Simulation summary

triclinic Cs2AlGaC4O12 (P-1, triclinic), -1% uniaxial deformation along [100] / mBJ / onset of strong absorption (10 per μm) 7.369 eV / reflectance at 589 nm 4.734 % / refractive index at 589 nm 1.556 / extinction coefficient at 589 nm 0.000 / refractive index at 193 nm 1.743 / extinction coefficient at 193 nm 0.000
Sc2VAsO8 (Amm2), +2.25% biaxial strain in the (001) plane, other dimensions held / evGW0@r2SCAN / onset of strong absorption (10 per μm) 6.680 eV / reflectance at 589 nm 8.636 % / refractive index at 589 nm 1.832 / extinction coefficient at 589 nm 0.000 / refractive index at 193 nm 2.392 / extinction coefficient at 193 nm 0.056